Calculated properties

Within PET-OMAD-S (machine-learned potential), the (11-20) surface plane of trigonal GeSi2Sn [P3m1] (8.1 Å film, hydrogen-capped) is found to have a surface energy γ relative to the bulk crystal and gas-phase H2 of 0.200 J/m2. Within DFT (PBE), the (11-20) surface plane of trigonal Al2HfO6Pb [P-3m1] (5.2 Å film) is found to have a nearest-neighbor distance averaged over all atoms of 1.907 Å, a distance between the top and bottom atomic planes of the slab of 3.850 Å and a minimum interatomic distance of 1.718 Å. Within PET-OMAD-S (machine-learned potential), orthorhombic GeSi [Ama2] is found to have a mean atomic volume of 21.2 A^3/atom. Experiment gives CdGa2Se4 (I-4) a = 5.742, c = 10.73 Å. defect chalcopyrite CdGa2Se4 was studied in DFT (PBE), where its a equals 5.869 Å and its lattice parameter c equals 10.98 Å.